DFT results

When Ag_2/Si(100)-p(2×2), clean, asymmetric dimers (putative global minimum, unreacted with the surface) is calculated with PBEsol (remark: the same calculation in r2SCAN+rVV10 missed its lab check; may include a change of the surface itself), the Eb/n relative to isolated adatoms (positive = attractive) is 0.03 eV and the energy cost of splitting off one atom as an isolated adatom is 0.06 eV.